First-principles data

With r2SCAN, we obtain for Cl_S at the S core of the 30° Shockley partial dislocation in ZnS (space group #216) (Burgers vector 1/6⟨112⟩, line along ⟨110⟩, glide plane (111), core structure: glide set, unreconstructed, one defect per 15.2 Å of line) a d_NN(Cl), bulk, q = +1 of 2.56 angstrom and a Löwdin charge of Cl in the bulk, charge state +1 of -0.64 e.
With r2SCAN, we obtain for Cl_i at the 90° Shockley partial in Ge (space group #227) (Burgers vector 1/6⟨112⟩, line along ⟨110⟩, glide plane (111), core structure: glide set, with the single-period reconstruction, one defect per 16.1 Å of line) a d_NN(Cl), bulk, q = +1 of 2.27 angstrom and a Löwdin charge of Cl in the bulk, charge state +1 of -0.06 e.